r2SCAN+U run on O3W(112) surface (I41md) finished: surface energy = 0.48 J m⁻²
r2SCAN+rVV10 run on CuBe2BSe4 (I-42m) finished: net spin moment = 0.00 μB per atom
r2SCAN meta-GGA run on ordered ZnGa0.5Al1.5 (P-3m1) finished: shear modulus = 21 GPa, Young's modulus (Y) = 57 GPa
HSE06 hybrid DFT run on Rb2TiAs2 (Ibam) finished: calculated minimum direct band gap = 0.92 eV
DFT (PBEsol) run on AlGe5Ni3Zn (Immm) finished: net spin moment = 0.00 μB per atom
r2SCAN meta-GGA run on LiAl2PS2 (Pnnm) finished: net spin moment = 0.00 μB per atom
r2SCAN meta-GGA run on TiNbMn2Ni4Sb4 (I-4) finished: max. atomic moment = 4.12 Bohr magnetons, magnetization = 0.54 T, absolute DOS spin polarization at EF = 15 %, energy of the lowest non-ferromagnetic order relative to the ferromagnetic state = 16 meV per magnetic atom
r2SCAN+U run on Cr20O29S (C2) finished: net spin moment = 0.00 μB per atom
HSE06 hybrid DFT run on AsGeTe3 (R-3) finished: volume = 37.3 Å^3/atom
r2SCAN meta-GGA run on AcO4V (P21/c) finished: net spin moment = 0.00 μB per atom
r2SCAN meta-GGA run on Gd9NbO28Ti6 (P1) (remark: the magnetic order is undecided) finished: max. atomic moment = 6.85 Bohr magnetons
r2SCAN meta-GGA run on Ga2SiS (R3m) finished: shear modulus = 31 GPa, Young's modulus (Y) = 81 GPa
the Bethe-Salpeter equation (on r2SCAN's bands) run on Na4CoGa3O8 (R-3m) finished: lowest singlet exciton binding energy from the Bethe–Salpeter equation = 2.740 eV, exciton singlet–triplet splitting = 732.4 meV
r2SCAN+rVV10 run on KSbSn (P63mc), temperature: 300 finished: largest principal value of the r2SCAN BTE lattice thermal conductivity tensor at 300 K = 2.91 W/(m K), average LTC at 300 K excluding isotope scattering, from r2SCAN Boltzmann transport calculations = 2.52 W/(m K), four-phonon scattering fraction for heat-carrying modes at 300 K from the Boltzmann transport equation with r2SCAN = 16.9 %, phonon MFP at 50% of cumulative κL at 300 K from the Boltzmann transport equation with r2SCAN = 38.4 nm, aa component of the lattice thermal conductivity tensor at 300 K (BTE with r2SCAN force constants) = 2.91 W/(m K), lattice thermal cond. κ_latt ∥ b (T = 300 K, r2SCAN, Boltzmann eq.) = 2.91 W/(m K)
Boltzmann equation in r2SCAN run on Si16BC14N (P-42m) finished: r2SCAN Boltzmann-transport lattice thermal conductivity anisotropy (highest/lowest direction) at 300 K = 1.22, lattice thermal conductivity along the least conductive direction at 300 K (BTE, r2SCAN) = 241.57 W/(m K), mean ratio of phonon line width to phonon frequency at 300 K (DFT-BTE, r2SCAN) = 0.16 %, average lattice thermal conductivity at 300 K from the Boltzmann transport equation with r2SCAN = 277.56 W/(m K), mean phonon thermal conductivity κph at 300 K and 20 nm grain size calculated with the r2SCAN functional = 28.8 W/(m K)
r2SCAN meta-GGA run on AuSb2 (Pa-3) finished: mass per unit volume = 9.58 g/cc, energy above the convex hull of competing phases = -48 meV atom⁻¹, E_coh = 2.90 eV atom⁻¹, density of states at the Fermi energy = 0.42 per eV per atom [experiment: density 9.98 g/cm³ (aurostibite, pyrite type, synthetic material)]
HSE06 hybrid DFT run on BaPbLa2Ga2O8 (P21), temperature: 300 finished: largest principal value of the lattice thermal conductivity tensor at 300 K (HSE06) = 1.34 W/(m K), average isotopically pure lattice thermal conductivity at 300 K (BTE, HSE06) = 1.30 W/(m K), HSE06-BTE ratio of four-phonon to total scattering for heat-conducting modes at T = 300 K = 10.2 %, phonon mean-free-path at a normalised accumulated thermal conductivity of 0.5 at 300 K (Peierls–Boltzmann equation, HSE06) = 23.1 nm, lattice thermal conductivity κa at 300 K (Boltzmann transport, HSE06 hybrid functional) = 1.32 W/(m K), lattice thermal conductivity along the b axis at 300 K from the Boltzmann transport equation with HSE06 = 1.30 W/(m K)
r2SCAN+rVV10 run on B3BaF2N3 (P-3) finished: net spin moment = 0.00 μB per atom
r2SCAN meta-GGA run on Bi2Li4O (I4/mmm) finished: lowest of the three principal plasma energies = 0.34 eV, middle principal plasma frequency normalised by the highest = 1, flat-surface solar absorptance = 30 %, visible light transmittance of a film 10 nm thick = 76 %, −Re(ε)/Im(ε) at a wavelength of 633 nm = 4.06, reflectance (633 nm) = 73 %
r2SCAN meta-GGA run on HfRuTe (F-43m) finished: bulk modulus B0 = 157 GPa
HSE06 hybrid DFT run on Cu2S3SeSiZn (Cm) finished: calculated band gap Eg = 2.26 eV
a fit to the RPA's screening (on r2SCAN's bands) run on Sn4Te5Zn (P3m1) finished: inverse screening length = 1.15 Å⁻¹
r2SCAN meta-GGA run on Cu2Ge (Pnma) finished: mass per unit volume = 8.36 g/cc, energy above the convex hull of competing phases = 117 meV atom⁻¹, E_coh = 3.77 eV atom⁻¹, density of states at the Fermi energy = 0.29 per eV per atom
HSE06 hybrid DFT run on AcCrS3 (Pnma) finished: calculated minimum direct band gap = 2.01 eV, calculated Eg (with SOC) = 1.99 eV, mass per unit volume = 5.79 g/cc, energy above the convex hull of competing phases = 20 meV atom⁻¹
HSE06+D3 run on PTc (F-43m) finished: ε(0) = 70.0
HSE06, on the structure from r2SCAN, of the electrons alone, at long wavelengths run on sulvanite-type Cu3Te4V finished: birefringence at the HSE06 level = 0.000, index of refraction calculated with HSE06 = 2.950
r2SCAN meta-GGA run on Cu2In3Pt3 (Cmcm) finished: net spin moment = 0.00 μB per atom
r2SCAN meta-GGA run on B6TaZr2 (P6/mmm) finished: volume = 9.8 Å^3/atom
r2SCAN meta-GGA run on Si3Tc4W (I4/mcm) finished: formation energy from the elements = -0.38 eV atom⁻¹
r2SCAN meta-GGA run on OTa6 (Fddd) finished: shear modulus = 84 GPa, Young's modulus (Y) = 225 GPa
HSE06 hybrid DFT run on Ba4YBi2NbO12 (P2/m) finished: calculated band gap Eg = 1.70 eV
r2SCAN+rVV10 run on GeHfO4 (I41/a), temperature: 300 finished: largest principal value of the r2SCAN BTE lattice thermal conductivity tensor at 300 K = 14.38 W/(m K), average LTC at 300 K excluding isotope scattering, from r2SCAN Boltzmann transport calculations = 13.20 W/(m K), four-phonon scattering fraction for heat-carrying modes at 300 K from the Boltzmann transport equation with r2SCAN = 2.0 %, phonon MFP at 50% of cumulative κL at 300 K from the Boltzmann transport equation with r2SCAN = 59.9 nm, aa component of the lattice thermal conductivity tensor at 300 K (BTE with r2SCAN force constants) = 14.38 W/(m K), lattice thermal cond. κ_latt ∥ b (T = 300 K, r2SCAN, Boltzmann eq.) = 14.38 W/(m K)